DFT results

Compound & Case & Method & Remark & IR band intensity per simulation cell (sum over both field directions parallel to the surface) [km/mol] \\
\hline
amorphous SiO2 with 4.1 OH per nm² & band of the Si-O stretch of O bonded to Hf and Si (the higher in wavenumber of 2 such; one mode per cell) at the reacting site after the step (O)2Hf(NEtMe)2* + H2O → (O)2Hf(NEtMe)(OH)* + HNEtMe (earlier: Hf(NEtMe)4 binds at O-H and loses NEtMe as HNEtMe, then the grafted group loses NEtMe as HNEtMe to another O-H), 1.5 nm² cell & PBEsol & not checked against measurements; one small patch, and a learned potential made the glass; the product may have lower forms; rough, from few k-points & 120 \\